Simulation summary

## interstitial O$_{2}$ molecule in a-InGaO with In:Ga = 1:2, E$_{F}$ at the conduction band minimum, O$_{2}$ gas reservoir, average for sites adjoining voids
HSE06 (relaxed in HSE06) results
remark: a learned potential made the glass; not checked against measurements, and a related check on crystals missed; without dispersion
formation energy (charge 0): 1.51 eV
formation energy (charge -1): 0.52 eV
formation energy (charge -2): -0.15 eV

## Zn(C$_{2}$H$_{5}$)$_{2}$Cl/Ru(0001) adsorption system
rev-vdW-DF2 results
remark: this method missed its lab check
formation energy (against Zn(s), CH4(g), HCl(g) and H2(g)): 0.77 eV

## fluorine interstitial (F_i) in amorphous Ga$_{2}$O$_{3}$, fluoride site at q = -1, F–Ga bond lengths 2.07 and 2.18 Å, Fermi level at the CBM, referenced to ½F$_{2}$
HISS results
remark: a learned potential made the glass; not checked against measurements; one site in one model
formation energy (charge -1): -4.10 eV

## CH2CHC adsorbed on Si-terminated ZrSi2(021) (axes c < a < b)
r²SCAN+rVV10//rev-vdW-DF2 results
remark: the same calculation in rev-vdW-DF2 missed its lab check
formation energy (against CH4(g) and H2(g)): 3.23 eV

## CH2CHC adsorbed on Ni/Si-terminated NiSi(111)
r²SCAN+rVV10//rev-vdW-DF2 results
remark: the same calculation in rev-vdW-DF2 missed its lab check
formation energy (against CH4(g) and H2(g)): 3.13 eV

## an O vacancy near the interface of SiO2 on Si0.5Ge0.5(001) strained to Si, 2.7 Å into the amorphous SiO2 from interface 1, at a site bonded to 2 Si, Fermi level at the VBM of Si0.5Ge0.5, against O2 molecules
r2SCAN results
remark: one site in one model; not checked against measurements
formation energy (charge +1): 8.78 eV
formation energy (charge 0): 5.61 eV

## SiN adsorbed on the Al-terminated Al$_{3}$Ta(110) surface
RPBE//rev-vdW-DF2 results
remark: the same calculation in rev-vdW-DF2 missed its lab check
formation energy (against NH3(g), SiH4(g) and H2(g)): 0.12 eV

## O-site F dopant in low-density a-InGaZnO$_{4}$ (5.24 g/cc), E$_{F}$ = E$_{C}$, μ = ½E(F$_{2}$) and ½E(O$_{2}$), site with original d(O–Ga) = 1.83 Å, d(O–Zn) = 1.98 Å, d(O–In) = 2.05 Å
HSE06 results
remark: a learned potential made the glass; not checked against measurements; one site in one model; includes a lasting rearrangement of the glass
formation energy (charge -1): -0.34 eV

## Si(CH$_{3}$)(CHCH$_{2}$)/Cu(111) adsorption system
rev-vdW-DF2 results
remark: this method missed its lab check
formation energy (against CH4(g), SiH4(g) and H2(g)): 2.20 eV

## Ta((CH3)3CN) adsorbed on N-terminated ε-TaN(10-11)
r²SCAN+rVV10//rev-vdW-DF2 results
remark: the same calculation in rev-vdW-DF2 missed its lab check
formation energy (against Ta(s), CH4(g), NH3(g) and H2(g)): 2.20 eV

## SiH3 adsorbed on W(110)
RPBE//rev-vdW-DF2 results
remark: the same calculation in rev-vdW-DF2 missed its lab check
formation energy (against SiH4(g) and H2(g)): -1.83 eV

## Cp adsorbed on Rh(111)
rev-vdW-DF2 results
remark: this method missed its lab check
formation energy (against CH4(g) and H2(g)): 3.60 eV